RbPb2BiSe4 (R-3m, no. 166) | HSE06 with spin-orbit coupling | difference between the direct and fundamental band gaps (HSE06+SOC): 0.05 eV | HSE06 band gap reduction due to spin-orbit coupling: 0.48 eV
PrNi4Ru (Cmmm, no. 65), (131) slab | DFT-r2SCAN | surface energy per unit area: 1.93 J/m²
Be3TeSe2 (Cmc21, no. 36), carriers: holes | DFT-HSE06 | non-SOC HSE06 hole mass mh along the lowest-mass direction: 0.49 m_e | heaviest-direction effective mass of holes from the HSE06 hybrid functional neglecting spin-orbit interaction: 0.99 m_e | assured valence-band density of states effective mass at the HSE06 level without spin–orbit interaction: 0.82 m_e | non-SOC HSE06 hole complexity factor: 1.3 | assured hole complexity factor calculated with the HSE06 hybrid functional neglecting spin–orbit coupling: 1.3 | smallest direct gap between the top valence band and the next lower band near the valence band maximum (HSE06, no spin-orbit coupling): 0.00 eV
CdBe4Te5 (Pmn21, no. 31), H_i | the study of a defect in HSE06 (with r2SCAN's lattice and size correction) | HSE06 donor ionization energy: 1.43 eV | acceptor transition level of the defect above the valence band maximum (HSE06): 0.39 eV | HSE06 energy separation between the deepest defect level and the nearest band edge: 0.39 eV | H⁺ interstitial formation energy at the valence band edge with respect to gas-phase H2 (HSE06 hybrid functional): 1.58 eV
boron trioxide (P-6, no. 174) | DFT-r2SCAN | ρ: 1.63 g/cc | decomposition energy (negative if stable): 38 meV/atom | E_coh: 6.69 eV per atom; vs experiment: B2O3 (amorphous, vitreous): density 1.844 g/cm³ (298 K); B2O3 (phase not stated): cohesive energy 748.81 kcal/mol, or 6.4943 eV per atom (single crystal, 0 K)
Mg3BeB16 (Pm, no. 6) | r2SCAN+rVV10 | magnetic moment: 0.00 μ_B/atom
CdZn3As4O14 (P21, no. 4) | DFT-r2SCAN | ρ: 4.96 g/cc | decomposition energy (negative if stable): 21 meV/atom | E_coh: 4.04 eV per atom
Hf(CN2)Cl2 (Cmmm, no. 65) | DFT-r2SCAN | volume: 23.0 Å³ per atom
CaYHf8C3N7 (R3m, no. 160) | DFT-r2SCAN | magnetic moment: 0.00 μ_B/atom
Ni11Fe2O14 (P-1) | DFT-HSE06 | largest local moment: 3.96 μB | energy change from FM to the most stable non-FM ordering: -95 meV per magnetic atom
lanthanum gadolinium oxide (Pnma, no. 62) | DFT-HSE06 | theoretical band gap: 6.13 eV
CsSc3Te4 (P-3m1, no. 164) | DFT-r2SCAN | modulus of rigidity: 23 GPa | Young's modulus (Y): 59 GPa
Pb12O17 (P2/m, no. 10) | DFT-r2SCAN | magnetic moment: 0.00 μ_B/atom
CsPd6S2 (P-3, no. 147) | DFT-r2SCAN | formation energy per atom: -0.34 eV per atom
Zn20Ge2Si18AsN39 (P1, no. 1) | DFT-r2SCAN | magnetic moment: 0.00 μ_B/atom
Sr4C26O3(CO3) (P321, no. 150) | r2SCAN+rVV10 | ρ: 2.98 g/cc | decomposition energy (negative if stable): 101 meV/atom | E_coh: 7.03 eV per atom | DOS at EF: 0.11 per eV per atom